Simulation summary

Formula, Space group, Theory, Pugh's ratio B/G, Compressional wave velocity [km s⁻¹], Sound velocity vT (shear mode) [km s⁻¹], Debye velocity [km s⁻¹], ΘD [K], κ_min [W/m-K]
Bi₂Mg₆PN, "Fm3̄m, no. 225", r2SCAN meta-GGA, 1.57, 4.88, 2.87, 3.18, 349, 0.80